Within r2SCAN, ordered Zr0.5Ti0.5Nb [Fm-3m] is found to have a volume per atom of 18.9 Å³ per atom.
Zr3HgAl [Cmmm] was studied in PBEsol, where its magnetic moment equals 0.00 μB per atom.
ordered Na1.5Li2.5SiO4 [I41] was studied in r2SCAN, where its volume per atom equals 10.6 Å³ per atom.
SrNiSb [P-6m2] was studied in PBEsol with the coupling to phonons, where its linear specific heat coefficient equals 6.40 mJ/(mol K²).
MgAuSb [F-43m] was studied in r2SCAN, where its volume per atom equals 22.6 Å³ per atom.
Within linear response in PBEsol, Rh4Cd3Sn [Im-3m] is found to have an electron-phonon coupling parameter λel-ph of 0.10.
Within r2SCAN, RbCu3Cl4 [I222] is found to have a volume per atom of 24.9 Å³ per atom.
TiV4B4P3 [P3m1] was studied in r²SCAN+rVV10, where its magnetic moment equals 0.00 μB per atom.